Relaxed structures from a DFT study of As on Ga's site near the interface of Al2O3 on As-terminated GaAs(001)

They can include metastable forms and reference structures, such as a clean host or a free molecule. Learned potentials proposed many of the starting structures, and made any amorphous part.

A periodic cell (Al56As57Ga47H4O78), relaxed in r2SCAN:
242
Lattice="11.3358 0 0 0 11.3358 0 -0.0883 -0.3394 31.3893" pbc="T T T"
As 9.684 3.461 0.018
As 3.614 3.523 0.252
As 1.138 6.553 0.276
As 7.558 7.32 0.296
As 0.877 0.404 0.391
H 0.058 5.503 0.49
As 10.324 10.031 0.564
As 4.856 10.23 0.721
As 6.576 0.642 0.924
Ga 8.65 5.276 1.346
Ga 11.187 2.527 1.641
Ga 2.659 5.223 1.704
Ga 5.313 2.676 1.779
Ga 0.045 8.078 1.828
Ga 5.907 8.255 1.833
Ga 2.755 11.043 1.913
Ga 8.58 10.968 2.086
As 7.149 3.9 2.928
As 4.181 6.801 2.99
As 9.843 6.697 3.138
As 1.325 3.823 3.209
As 4.094 1.189 3.337
As 9.935 1.181 3.312
As 1.457 9.478 3.27
As 7.149 9.571 3.46
As 6.436 6.102 3.739
Ga 11.278 5.309 4.568
Ga 0.027 10.996 4.649
Ga 8.414 2.544 4.662
Ga 2.842 8.058 4.693
Ga 5.606 11.061 4.671
Ga 2.773 2.617 4.818
Ga 8.594 8.114 4.767
As 4.335 4.094 5.928
As 4.2 9.58 6.049
As 1.379 1.07 6.101
As 7.004 1.132 6.084
As 9.868 3.925 6.05
As 1.386 6.65 6.056
As 7.048 6.71 6.082
As 9.969 9.599 6.096
Ga 5.498 2.576 7.416
Ga 11.26 2.463 7.485
Ga 2.832 5.212 7.45
Ga 8.437 5.241 7.511
Ga 0.008 8.115 7.469
Ga 5.567 8.151 7.478
Ga 2.781 10.977 7.511
Ga 8.454 11.001 7.456
As 4.216 1.077 8.882
As 9.851 1.058 8.909
As 1.351 3.877 8.893
As 6.989 3.864 8.901
As 4.173 6.72 8.887
As 9.861 6.73 8.858
As 1.38 9.529 8.907
As 7.044 9.551 8.86
Ga 2.778 2.465 10.307
Ga 8.424 2.474 10.32
Ga 5.625 5.342 10.299
Ga 11.26 5.296 10.289
Ga 2.79 8.133 10.336
Ga 8.457 8.135 10.296
Ga 11.274 10.938 10.299
Ga 5.64 11.002 10.288
As 1.364 1.015 11.69
As 4.205 3.928 11.699
As 9.808 3.931 11.72
As 1.352 6.689 11.719
As 7.058 6.724 11.739
As 9.842 9.541 11.737
As 4.218 9.591 11.697
As 7.058 1.046 11.757
Ga 11.225 2.435 13.015
Ga 5.659 2.552 13.103
Ga 11.236 8.069 13.117
Ga 5.658 8.203 13.087
Ga 2.811 10.988 13.146
Ga 2.776 5.293 13.161
Ga 8.422 5.316 13.249
Ga 8.466 10.962 13.216
As 1.333 3.753 14.437
As 9.927 1.077 14.544
As 4.237 1.175 14.487
As 4.262 6.796 14.504
As 1.358 9.476 14.465
As 7.013 9.526 14.622
As 7.009 3.873 14.688
As 9.883 6.713 14.672
Ga 11.207 5.021 15.909
Ga 2.806 8.162 15.926
Ga 0.09 10.963 15.903
Ga 5.639 11.12 15.908
Ga 2.775 2.481 15.991
Ga 5.462 5.295 16.027
Ga 8.513 2.419 16.084
Ga 8.518 8.211 16.125
As 1.896 6.048 17.021
As 9.559 10.134 17.145
As 3.683 10.186 17.157
As 1.831 0.599 17.399
As 3.677 4.326 17.443
As 7.024 1.008 17.547
As 10.107 3.575 17.505
As 7.034 6.677 17.502
H 5.926 2.093 17.728
H 1.403 6.268 18.439
Al 8.692 5.209 18.586
Al 10.043 9.839 19.409
Al 4.245 10.26 19.5
O 9.74 6.114 19.679
Al 6.402 7.394 19.72
O 10.91 8.329 19.955
O 5.077 8.735 20.019
O 5.309 0.288 20.091
O 8.416 10.136 20.12
O 8.183 4.347 20.155
O 2.246 7.499 20.227
O 2.58 10.314 20.179
Al 7.272 0.13 20.271
O 2.73 1.99 20.257
Al 1.481 0.573 20.397
O 5.481 3.248 20.416
O 5.135 6.258 20.448
Al 1.199 9.076 20.391
O 0.065 10.654 20.41
O 8.259 1.606 20.555
Al 4.445 1.796 20.567
O 0.262 1.965 20.598
O 0.36 4.633 20.613
Al 3.951 7.553 20.703
Al 7.246 3.071 20.81
O 2.847 4.686 20.8
Al 1.552 5.915 20.767
O 7.755 7.748 20.786
Al 1.538 3.27 20.929
Al 9.892 4.76 20.913
Al 9.601 7.423 20.909
Al 4.597 4.699 21.126
Al 9.988 1.664 21.277
Al 7.882 9.245 21.851
O 9.701 3.273 22.061
O 9.616 8.907 22.145
O 7.21 10.927 22.11
O 9.748 6.06 22.163
O 1.073 9.058 22.167
O 1.775 0.621 22.275
O 4.404 1.701 22.339
O 3.776 7.717 22.439
Al 10.944 10.13 22.38
O 10.15 0.411 22.494
O 1.334 6.371 22.493
O 7.015 2.911 22.589
O 4.856 4.536 22.844
O 1.49 3.444 22.877
Al 3.408 0.39 23.009
Al 2.081 7.913 23.013
O 4.151 10.244 22.952
O 6.694 8.528 23.16
Al 4.952 8.81 23.261
Al 5.454 2.606 23.439
Al 8.576 3.068 23.412
Al 1.352 1.801 23.564
Al 7.523 0.231 23.74
Al 1.322 5.061 23.685
Al 9.547 5.942 23.886
O 8.646 1.556 24.23
O 11.217 10.34 24.185
O 6.023 0.944 24.36
O 8.504 4.517 24.363
Al 10.057 0.418 24.53
O 2.752 1.133 24.488
O 8.765 7.396 24.453
O -0.024 1.809 24.609
Al 4.613 5.065 24.576
O 11.112 5.372 24.634
O 2.77 5.612 24.575
O 8.666 10.421 24.554
O 2.071 8.483 24.67
Al 6.753 7.671 24.813
O 4.96 3.327 24.941
O 4.939 8.241 24.933
O 6.298 5.939 25.015
Al 9.129 8.896 25.332
Al 0.792 9.525 25.393
Al 7.514 4.901 25.833
Al 3.5 9.008 25.802
O 4.267 10.6 25.95
Al 5.63 0.371 25.994
Al 2.872 0.551 26.176
O 7.583 8.528 26.258
O 10.741 8.755 26.286
Al -0.001 1.989 26.392
Al 2.743 6.043 26.363
O 1.925 10.354 26.39
O 10.316 0.519 26.5
O 4.158 5.047 26.478
Al 10.836 5.126 26.462
O 9.01 5.628 26.605
Al 4.742 3.394 26.716
O 4.477 1.524 26.831
O 1.729 1.881 26.809
O 7.011 0.069 26.924
O 1.146 5.626 26.95
O 10.633 3.476 26.96
O 6.567 3.841 26.954
O 3.182 7.689 26.963
Al 7.723 8.408 27.984
Al 11.129 8.69 28.103
Al 10.345 0.32 28.271
O 3.768 3.159 28.417
Al 8.851 5.664 28.386
O 7.43 6.74 28.477
Al 6.961 0.141 28.641
Al 1.756 2.371 28.554
O 9.419 8.605 28.615
Al 4.461 1.401 28.737
O 11.23 1.776 28.707
Al 6.827 3.58 28.728
O 10.566 5.519 28.674
O 1.055 7.627 28.677
O 0.208 10.346 28.665
Al 2.975 7.717 28.757
O 8.495 4.031 28.874
Al 1.062 5.747 28.887
O 5.159 -0.234 28.977
O 6.25 1.939 28.985
Al 10.572 3.544 29.048
O 8.82 0.018 29.115
O 2.678 0.894 29.062
O 1.09 3.906 29.129
O 2.924 5.907 29.069
O 7.122 9.542 29.221
O 4.855 7.801 29.291
O 5.673 4.865 29.392
O 2.954 9.438 29.371
Al 3.914 4.498 29.626
Al 1.762 10.754 29.559
Al 6.119 6.577 29.732
Al 4.769 9.56 29.731
Al 8.813 9.729 29.958
H 6.855 0.509 30.858

A periodic cell (Al56As57Ga47H4O78), relaxed in r2SCAN:
242
Lattice="11.3358 0 0 0 11.3358 0 -0.0883 -0.3394 31.3893" pbc="T T T"
As 9.615 3.474 0.062
As 3.597 3.537 0.247
As 1.03 6.55 0.226
As 7.562 7.331 0.283
As 0.872 0.402 0.386
H 11.295 5.499 0.469
As 10.316 10.035 0.565
As 4.844 10.107 0.74
As 6.555 0.535 0.91
Ga 8.636 5.344 1.39
Ga 11.154 2.521 1.64
Ga 2.608 5.29 1.627
Ga 5.338 2.628 1.713
Ga 0.006 8.078 1.824
Ga 5.958 8.186 1.891
Ga 2.747 10.992 1.893
Ga 8.571 10.932 2.106
As 7.121 3.912 2.93
As 4.153 6.813 2.969
As 1.31 3.847 3.164
As 9.823 6.704 3.164
As 4.112 1.133 3.291
As 9.926 1.171 3.314
As 1.44 9.467 3.266
As 7.169 9.523 3.498
As 4.881 4.596 3.749
Ga 8.436 2.586 4.645
Ga 11.258 5.287 4.566
Ga 11.31 10.947 4.649
Ga 2.666 2.485 4.716
Ga 2.868 8.101 4.692
Ga 5.601 11.017 4.668
Ga 8.472 7.97 4.84
As 7.058 1.104 6.034
As 6.896 6.54 5.967
As 1.379 6.689 6.014
As 1.338 1.015 6.11
As 4.19 3.913 6.051
As 9.854 3.964 6.081
As 9.92 9.527 6.068
As 4.255 9.553 6.089
Ga 5.756 8.104 7.426
Ga 5.693 2.527 7.47
Ga 11.265 2.491 7.47
Ga 2.811 5.385 7.495
Ga 8.416 5.413 7.464
Ga 0.016 8.143 7.471
Ga 2.823 10.972 7.5
Ga 8.495 10.988 7.453
As 4.247 1.106 8.863
As 9.879 1.072 8.9
As 1.398 3.895 8.863
As 7.077 3.93 8.903
As 9.912 6.749 8.878
As 4.254 6.787 8.885
As 1.408 9.546 8.901
As 7.074 9.584 8.877
Ga 2.819 2.495 10.302
Ga 8.463 2.494 10.319
Ga -0.029 5.319 10.286
Ga 5.647 5.348 10.297
Ga 2.824 8.156 10.332
Ga 8.499 8.165 10.293
Ga 5.679 11.029 10.288
Ga 11.302 10.955 10.294
As 1.397 1.038 11.675
As 4.235 3.946 11.706
As 9.853 3.948 11.715
As 1.393 6.707 11.719
As 7.089 6.742 11.725
As 4.247 9.62 11.692
As 9.876 9.565 11.743
As 7.089 1.074 11.758
Ga 11.258 2.449 13.014
Ga 5.691 2.57 13.108
Ga 11.267 8.085 13.114
Ga 5.69 8.221 13.075
Ga 2.838 11.01 13.141
Ga 2.806 5.313 13.167
Ga 8.452 5.335 13.238
Ga 8.494 10.982 13.216
As 1.361 3.769 14.438
As 9.955 1.094 14.544
As 4.262 1.193 14.487
As 4.295 6.816 14.498
As 1.385 9.495 14.459
As 7.038 9.543 14.617
As 7.039 3.894 14.684
As 9.909 6.729 14.668
Ga 11.229 5.035 15.907
Ga 2.834 8.179 15.918
Ga 0.115 10.976 15.901
Ga 5.662 11.135 15.906
Ga 2.8 2.497 15.993
Ga 5.49 5.314 16.022
Ga 8.536 2.434 16.083
Ga 8.539 8.225 16.12
As 1.919 6.066 17.011
As 9.582 10.145 17.143
As 3.705 10.199 17.154
As 1.853 0.612 17.397
As 3.703 4.347 17.439
As 7.041 1.023 17.546
As 10.127 3.59 17.505
As 7.052 6.691 17.502
H 5.944 2.109 17.722
H 1.433 6.296 18.428
Al 8.7 5.212 18.586
Al 10.043 9.839 19.409
Al 4.246 10.259 19.5
O 9.741 6.114 19.687
Al 6.402 7.393 19.722
O 10.907 8.329 19.958
O 5.074 8.732 20.021
O 5.311 0.287 20.09
O 8.414 10.133 20.118
O 8.185 4.342 20.15
O 2.242 7.495 20.232
O 2.579 10.311 20.176
Al 7.272 0.129 20.271
O 2.728 1.99 20.261
Al 1.48 0.571 20.399
O 5.478 3.246 20.416
O 5.134 6.255 20.45
Al 1.197 9.074 20.392
O 0.065 10.653 20.411
O 8.259 1.604 20.556
Al 4.443 1.792 20.57
O 0.26 1.963 20.6
O 0.357 4.631 20.616
Al 3.948 7.55 20.705
Al 7.244 3.068 20.806
O 2.844 4.685 20.803
Al 1.548 5.913 20.775
O 7.752 7.745 20.791
Al 1.535 3.268 20.932
Al 9.889 4.758 20.918
Al 9.599 7.422 20.916
Al 4.594 4.696 21.126
Al 9.986 1.661 21.278
Al 7.878 9.242 21.853
O 9.698 3.27 22.063
O 9.612 8.905 22.148
O 7.206 10.923 22.109
O 9.744 6.055 22.169
O 1.071 9.056 22.168
O 1.772 0.618 22.277
O 4.397 1.697 22.342
O 3.77 7.713 22.441
Al 10.941 10.127 22.38
O 10.146 0.407 22.494
O 1.326 6.368 22.499
O 7.009 2.905 22.585
O 4.849 4.527 22.845
O 1.481 3.442 22.881
Al 3.402 0.388 23.017
Al 2.075 7.91 23.015
O 4.144 10.241 22.953
O 6.686 8.526 23.161
Al 4.945 8.808 23.262
Al 5.446 2.609 23.437
Al 8.569 3.061 23.41
Al 1.343 1.797 23.563
Al 7.51 0.226 23.741
Al 1.31 5.058 23.691
Al 9.537 5.934 23.893
O 8.635 1.549 24.228
O 11.209 10.334 24.187
O 6.012 0.937 24.362
O 8.491 4.509 24.359
Al 10.046 0.41 24.525
O 2.739 1.13 24.495
O 8.752 7.391 24.451
O -0.037 1.803 24.604
Al 4.603 5.059 24.579
O 11.101 5.367 24.643
O 2.761 5.606 24.577
O 8.655 10.416 24.553
O 2.062 8.48 24.673
Al 6.745 7.663 24.811
O 4.952 3.321 24.943
O 4.931 8.236 24.933
O 6.286 5.931 25.012
Al 9.117 8.89 25.33
Al 0.781 9.52 25.398
Al 7.497 4.888 25.827
Al 3.492 8.998 25.801
Al 5.613 0.363 25.996
O 4.25 10.592 25.95
Al 2.854 0.546 26.183
O 7.572 8.522 26.256
O 10.726 8.749 26.286
Al -0.022 1.985 26.382
Al 2.733 6.032 26.366
O 1.907 10.35 26.398
O 10.301 0.515 26.502
O 4.151 5.042 26.48
Al 10.822 5.121 26.478
O 8.987 5.619 26.596
Al 4.729 3.386 26.719
O 4.459 1.514 26.833
O 1.702 1.872 26.819
O 6.986 0.057 26.934
O 10.611 3.465 26.96
O 6.556 3.831 26.958
O 1.14 5.608 26.954
O 3.171 7.679 26.961
Al 7.707 8.404 27.982
Al 11.111 8.686 28.103
Al 10.323 0.313 28.273
O 3.763 3.157 28.41
Al 8.829 5.659 28.374
O 7.415 6.735 28.476
Al 1.714 2.359 28.567
O 10.546 5.518 28.643
O 9.401 8.601 28.618
Al 6.938 0.134 28.652
Al 4.441 1.398 28.742
O 11.192 1.772 28.732
Al 6.815 3.568 28.731
O 1.041 7.623 28.666
O 0.191 10.341 28.665
Al 2.959 7.709 28.753
O 8.488 4.02 28.871
Al 1.042 5.742 28.892
O 5.135 -0.238 29
O 6.236 1.93 28.992
O 8.799 0.005 29.116
O 2.657 0.892 29.064
Al 10.531 3.536 29.051
O 1.053 3.898 29.138
O 2.905 5.9 29.076
O 7.096 9.527 29.22
O 4.84 7.784 29.281
O 5.665 4.858 29.396
O 2.943 9.429 29.371
Al 3.903 4.491 29.619
Al 1.749 10.744 29.554
Al 6.106 6.57 29.73
Al 4.761 9.54 29.733
Al 8.788 9.718 29.967
H 6.878 0.332 30.847

A periodic cell (Al56As57Ga47H4O78), relaxed in r2SCAN:
242
Lattice="11.3358 0 0 0 11.3358 0 -0.0883 -0.3394 31.3893" pbc="T T T"
As 9.596 3.481 0.066
As 1.073 6.532 0.235
As 3.579 3.558 0.264
As 7.527 7.379 0.299
As 0.866 0.428 0.372
H 0.017 5.478 0.507
As 10.314 10.049 0.543
As 4.862 10.183 0.73
As 6.565 0.633 0.913
Ga 8.601 5.374 1.348
Ga 11.165 2.535 1.627
Ga 5.329 2.708 1.727
Ga 2.741 5.397 1.677
Ga 0.042 8.097 1.781
Ga 5.793 8.14 1.872
Ga 2.763 11.03 1.866
Ga 8.565 10.951 2.075
As 7.119 3.949 2.95
As 1.338 3.894 3.107
As 4.356 6.592 3.093
As 9.874 6.681 3.112
As 1.469 9.474 3.23
As 9.973 1.135 3.293
As 4.146 1.161 3.28
As 7.117 9.52 3.405
Ga 2.946 7.999 4.489
Ga 2.695 2.538 4.613
Ga 8.46 2.532 4.596
Ga 11.298 5.283 4.566
Ga 8.564 8.063 4.647
Ga 0.037 10.943 4.618
Ga 5.627 11.016 4.671
As 6.407 4.55 5.26
As 7.065 1.091 6.044
As 9.883 3.927 6.046
As 1.423 6.711 5.965
As 4.19 9.54 5.997
As 1.394 1.056 6.075
As 4.173 3.891 6.078
As 7.094 6.746 6.121
As 9.947 9.531 6.051
Ga 0.046 8.12 7.428
Ga 8.495 10.968 7.431
Ga 5.622 2.455 7.496
Ga 11.289 2.472 7.452
Ga 8.528 5.324 7.545
Ga 2.784 5.375 7.478
Ga 5.586 8.187 7.465
Ga 2.818 10.958 7.465
As 4.237 1.025 8.901
As 9.89 1.05 8.879
As 1.406 3.872 8.865
As 7.057 3.887 8.893
As 4.23 6.746 8.9
As 9.968 6.747 8.898
As 1.407 9.536 8.879
As 7.085 9.547 8.861
Ga 2.823 2.463 10.303
Ga 8.472 2.467 10.306
Ga -0.003 5.29 10.304
Ga 5.665 5.325 10.302
Ga 2.813 8.148 10.329
Ga 8.506 8.134 10.295
Ga 11.306 10.939 10.282
Ga 5.687 10.979 10.306
As 1.395 1.016 11.676
As 4.24 3.924 11.7
As 9.854 3.925 11.71
As 1.404 6.692 11.728
As 7.098 6.721 11.729
As 9.879 9.549 11.735
As 4.25 9.583 11.703
As 7.099 1.049 11.751
Ga 11.26 2.43 13.014
Ga 5.698 2.549 13.102
Ga 11.267 8.069 13.115
Ga 5.695 8.194 13.086
Ga 2.841 10.99 13.141
Ga 2.818 5.295 13.17
Ga 8.46 5.312 13.241
Ga 8.502 10.964 13.217
As 1.364 3.754 14.434
As 9.959 1.078 14.546
As 4.266 1.175 14.48
As 4.302 6.794 14.506
As 1.388 9.478 14.46
As 7.043 9.528 14.617
As 7.044 3.875 14.682
As 9.911 6.714 14.669
Ga 11.234 5.022 15.908
Ga 2.838 8.164 15.921
Ga 0.118 10.96 15.903
Ga 5.665 11.12 15.905
Ga 2.804 2.481 15.986
Ga 5.497 5.294 16.029
Ga 8.541 2.419 16.084
Ga 8.541 8.211 16.125
As 1.927 6.05 17.011
As 9.583 10.133 17.143
As 3.708 10.187 17.156
As 1.857 0.602 17.39
As 3.707 4.326 17.438
As 7.042 1.014 17.542
As 10.127 3.583 17.506
As 7.049 6.683 17.506
H 5.945 2.101 17.711
H 1.444 6.283 18.428
Al 8.701 5.209 18.59
Al 10.037 9.842 19.415
Al 4.242 10.262 19.506
O 9.738 6.115 19.689
Al 6.396 7.394 19.725
O 10.902 8.331 19.96
O 5.07 8.734 20.022
O 5.307 0.293 20.092
O 8.408 10.137 20.118
O 8.183 4.342 20.151
O 2.236 7.497 20.232
O 2.574 10.315 20.177
Al 7.266 0.13 20.283
O 2.722 1.991 20.261
Al 1.475 0.574 20.411
O 5.473 3.25 20.417
Al 1.192 9.077 20.394
O 0.061 10.657 20.41
O 5.128 6.258 20.45
O 8.251 1.607 20.558
Al 4.437 1.797 20.573
O 0.255 1.966 20.604
O 0.352 4.634 20.62
Al 3.942 7.554 20.708
Al 7.239 3.073 20.811
O 2.839 4.687 20.803
Al 1.544 5.916 20.781
O 7.748 7.747 20.791
Al 1.53 3.271 20.938
Al 9.886 4.761 20.925
Al 9.595 7.423 20.919
Al 4.589 4.699 21.131
Al 9.98 1.665 21.282
Al 7.872 9.243 21.859
O 9.691 3.273 22.066
O 9.607 8.908 22.149
O 7.201 10.926 22.114
O 9.738 6.059 22.173
O 1.065 9.06 22.171
O 1.768 0.623 22.283
O 4.391 1.707 22.344
O 3.763 7.719 22.443
Al 10.934 10.13 22.387
O 10.14 0.409 22.494
O 1.321 6.373 22.503
O 7.004 2.913 22.589
O 4.843 4.535 22.849
O 1.477 3.448 22.884
O 4.144 10.25 22.94
Al 3.4 0.396 23.023
Al 2.069 7.915 23.021
O 6.679 8.529 23.159
Al 4.938 8.816 23.264
Al 5.441 2.616 23.443
Al 8.563 3.068 23.416
Al 1.339 1.804 23.57
Al 7.505 0.23 23.747
Al 1.304 5.064 23.699
Al 9.532 5.941 23.898
O 8.629 1.554 24.229
O 11.205 10.342 24.19
O 6.004 0.946 24.361
O 8.486 4.517 24.363
Al 10.04 0.416 24.532
O 2.736 1.138 24.498
O 8.746 7.399 24.451
O -0.044 1.812 24.605
Al 4.597 5.068 24.584
O 11.096 5.377 24.648
O 2.755 5.616 24.583
O 8.652 10.42 24.554
O 2.058 8.492 24.675
Al 6.737 7.672 24.813
O 4.947 3.33 24.947
O 4.925 8.247 24.935
O 6.28 5.941 25.012
Al 9.112 8.895 25.335
Al 0.776 9.529 25.403
Al 7.493 4.9 25.833
Al 3.486 9.009 25.807
O 4.244 10.604 25.947
Al 5.605 0.377 25.997
Al 2.848 0.558 26.189
O 7.563 8.531 26.254
O 10.721 8.756 26.287
Al -0.031 1.997 26.386
Al 2.728 6.041 26.377
O 1.903 10.361 26.401
O 10.293 0.524 26.499
O 4.149 5.053 26.48
Al 10.817 5.135 26.487
O 8.981 5.635 26.599
Al 4.724 3.398 26.724
O 4.451 1.527 26.834
O 1.694 1.886 26.817
O 6.985 0.072 26.926
O 10.6 3.477 26.958
O 6.551 3.845 26.96
O 1.135 5.619 26.961
O 3.165 7.691 26.965
Al 7.695 8.414 27.981
Al 11.104 8.693 28.107
Al 10.315 0.322 28.272
O 3.756 3.17 28.415
Al 8.822 5.675 28.378
O 7.402 6.746 28.473
Al 6.933 0.148 28.643
Al 1.706 2.372 28.565
O 10.54 5.531 28.645
O 9.391 8.609 28.612
Al 4.435 1.414 28.746
O 11.183 1.783 28.725
Al 6.809 3.584 28.735
O 1.035 7.634 28.674
O 0.183 10.351 28.66
Al 2.956 7.72 28.759
O 8.483 4.034 28.872
Al 1.036 5.753 28.908
O 5.131 -0.223 28.986
O 6.231 1.944 28.986
O 8.79 0.017 29.112
O 2.65 0.904 29.059
Al 10.52 3.547 29.052
O 1.043 3.906 29.142
O 2.904 5.909 29.071
O 7.089 9.545 29.215
O 4.833 7.803 29.288
O 5.661 4.872 29.403
O 2.935 9.443 29.37
Al 1.741 10.757 29.549
Al 3.9 4.502 29.63
Al 6.1 6.586 29.738
Al 4.752 9.563 29.735
Al 8.779 9.727 29.96
H 6.877 0.458 30.85

A periodic cell (Al56As57Ga47H4O78, charge +1, net moment 1 μB), relaxed in r2SCAN:
242
Lattice="11.3358 0 0 0 11.3358 0 -0.0883 -0.3394 31.3893" pbc="T T T"
As 10.186 4.005 0.16
As 3.643 3.507 0.259
H 11.291 5.133 0.335
As 1.287 6.664 0.29
As 7.554 7.297 0.312
As 0.873 0.385 0.371
As 10.318 10.008 0.558
As 4.836 10.117 0.74
As 6.534 0.564 0.914
Ga 8.473 5.306 1.539
Ga 11.281 2.456 1.697
Ga 5.446 2.735 1.746
Ga 2.717 5.235 1.68
Ga 0.06 8.074 1.83
Ga 5.931 8.175 1.878
Ga 2.761 11.031 1.899
Ga 8.552 10.932 2.066
As 4.19 6.79 3.036
As 6.954 4.12 3.055
As 9.851 6.698 3.142
As 1.328 3.885 3.2
As 4.151 1.199 3.261
As 9.883 1.197 3.272
As 1.402 9.545 3.272
As 7.121 9.559 3.469
Ga 8.337 2.675 4.482
Ga 11.253 5.321 4.614
Ga 11.304 11.034 4.636
Ga 2.721 2.542 4.664
Ga 2.817 8.143 4.657
Ga 8.566 8.094 4.697
Ga 5.587 11.079 4.69
As 4.873 6.119 5.33
As 7.076 1.162 6.002
As 9.827 3.914 6.02
As 1.376 6.706 6.038
As 1.365 1.095 6.096
As 4.172 3.903 6.121
As 4.208 9.605 6.069
As 9.923 9.59 6.079
As 7.096 6.763 6.155
Ga 8.468 11.04 7.445
Ga 5.691 2.508 7.488
Ga 11.243 2.503 7.468
Ga 8.484 5.266 7.531
Ga -0.001 8.158 7.468
Ga 5.648 8.243 7.54
Ga 2.792 11.012 7.503
Ga 2.734 5.322 7.561
As 4.216 1.127 8.879
As 9.864 1.089 8.903
As 1.306 3.898 8.927
As 7.033 3.922 8.941
As 4.203 6.784 8.902
As 9.872 6.777 8.873
As 1.383 9.57 8.898
As 7.067 9.659 8.917
Ga 2.783 2.513 10.323
Ga 8.451 2.498 10.343
Ga 11.247 5.345 10.326
Ga 5.619 5.383 10.325
Ga 2.791 8.18 10.346
Ga 8.463 8.186 10.312
Ga 11.282 10.971 10.303
Ga 5.641 11.071 10.328
As 1.373 1.047 11.688
As 4.209 3.963 11.712
As 9.812 3.965 11.743
As 1.362 6.729 11.727
As 7.066 6.764 11.742
As 4.22 9.636 11.704
As 9.857 9.579 11.745
As 7.068 1.097 11.781
Ga 11.237 2.466 13.024
Ga 5.665 2.595 13.124
Ga 11.243 8.104 13.128
Ga 5.662 8.24 13.092
Ga 2.781 5.332 13.175
Ga 2.813 11.024 13.159
Ga 8.474 10.991 13.227
Ga 8.42 5.352 13.265
As 1.345 3.782 14.44
As 9.937 1.104 14.545
As 4.241 1.209 14.493
As 4.27 6.83 14.506
As 1.364 9.508 14.469
As 7.02 9.555 14.624
As 7.012 3.91 14.699
As 9.89 6.744 14.675
Ga 11.211 5.046 15.907
Ga 2.811 8.193 15.929
Ga 0.096 10.989 15.909
Ga 5.646 11.15 15.907
Ga 2.78 2.511 16.003
Ga 5.466 5.33 16.034
Ga 8.518 2.441 16.083
Ga 8.524 8.238 16.13
As 1.895 6.08 17.014
As 9.561 10.163 17.144
As 3.692 10.21 17.151
As 1.838 0.62 17.401
As 3.679 4.363 17.446
As 7.027 1.035 17.543
As 10.123 3.586 17.495
As 7.045 6.692 17.496
H 5.928 2.12 17.72
H 1.396 6.306 18.427
Al 8.696 5.208 18.573
Al 10.045 9.837 19.403
Al 4.25 10.252 19.494
O 9.744 6.109 19.665
Al 6.405 7.388 19.717
O 10.912 8.325 19.942
O 5.078 8.725 20.012
O 5.318 0.276 20.086
O 8.189 4.335 20.137
O 8.415 10.124 20.113
O 2.25 7.49 20.22
O 2.583 10.305 20.168
Al 7.275 0.119 20.275
O 2.737 1.981 20.25
Al 1.487 0.564 20.387
O 5.485 3.237 20.406
O 5.142 6.247 20.443
Al 1.203 9.067 20.38
O 0.068 10.647 20.406
O 8.265 1.593 20.548
Al 4.451 1.784 20.56
O 0.268 1.955 20.59
O 0.364 4.624 20.599
Al 3.954 7.541 20.696
Al 7.252 3.06 20.794
O 2.851 4.678 20.793
Al 1.556 5.907 20.757
O 7.758 7.736 20.783
Al 1.543 3.261 20.915
Al 9.897 4.749 20.895
Al 9.605 7.415 20.895
Al 4.601 4.687 21.116
Al 9.994 1.653 21.267
Al 7.886 9.23 21.847
O 9.706 3.263 22.049
O 9.751 6.049 22.143
O 9.62 8.895 22.139
O 7.211 10.911 22.107
O 1.079 9.048 22.158
O 1.781 0.606 22.266
O 4.408 1.684 22.333
O 3.781 7.701 22.433
Al 10.949 10.117 22.367
O 10.153 0.399 22.488
O 1.336 6.362 22.483
O 7.018 2.895 22.575
O 4.856 4.512 22.835
O 1.494 3.431 22.864
Al 3.412 0.375 23.004
Al 2.086 7.903 23.002
O 4.148 10.226 22.961
O 6.698 8.513 23.16
Al 4.955 8.793 23.256
Al 5.458 2.596 23.426
Al 8.579 3.051 23.395
Al 1.357 1.788 23.545
Al 7.521 0.216 23.736
Al 1.327 5.047 23.664
Al 9.543 5.927 23.86
O 8.646 1.542 24.222
O 11.218 10.324 24.177
O 8.507 4.501 24.348
O 6.023 0.925 24.357
Al 10.056 0.4 24.504
O 2.751 1.121 24.484
O 8.765 7.373 24.451
O -0.022 1.795 24.589
Al 4.615 5.044 24.564
O 11.109 5.355 24.61
O 2.773 5.591 24.563
O 8.665 10.406 24.55
O 2.073 8.462 24.665
Al 6.752 7.653 24.807
O 4.98 3.312 24.937
O 4.941 8.222 24.931
O 6.295 5.919 25.008
Al 9.129 8.878 25.322
Al 0.793 9.506 25.381
Al 7.51 4.878 25.811
Al 3.502 8.986 25.795
Al 5.629 0.35 25.987
O 4.263 10.581 25.952
Al 2.869 0.527 26.166
Al 2.745 6.027 26.344
O 7.587 8.498 26.258
O 10.741 8.736 26.277
Al 0.003 1.968 26.36
Al 10.831 5.115 26.419
O 1.918 10.335 26.388
O 10.315 0.511 26.494
O 4.153 5.022 26.474
O 9.002 5.587 26.606
Al 4.746 3.373 26.708
O 4.479 1.505 26.83
O 1.72 1.853 26.812
O 7.003 0.044 26.927
O 10.644 3.462 26.942
O 1.139 5.613 26.924
O 6.579 3.824 26.956
O 3.18 7.667 26.96
Al 7.73 8.374 27.982
Al 11.13 8.674 28.089
Al 10.339 0.308 28.261
O 3.766 3.134 28.418
Al 8.848 5.617 28.384
Al 1.77 2.356 28.548
O 7.446 6.707 28.501
Al 6.954 0.109 28.642
O 9.424 8.591 28.611
Al 4.464 1.378 28.735
O 11.197 1.772 28.731
Al 6.837 3.549 28.718
O 10.565 5.495 28.663
O 1.048 7.601 28.67
O 0.203 10.333 28.656
Al 1.064 5.725 28.84
Al 2.973 7.69 28.755
Al 10.577 3.533 28.934
O 8.529 3.961 28.899
O 5.154 -0.259 28.997
O 6.258 1.913 28.994
O 8.817 0.013 29.122
O 2.677 0.876 29.063
O 1.087 3.891 29.093
O 2.918 5.877 29.058
O 7.128 9.513 29.215
O 4.856 7.77 29.288
O 5.685 4.835 29.392
O 2.952 9.415 29.361
Al 1.763 10.733 29.534
Al 3.918 4.474 29.623
Al 6.118 6.549 29.741
Al 4.761 9.527 29.733
Al 8.816 9.715 29.946
H 6.857 0.334 30.846
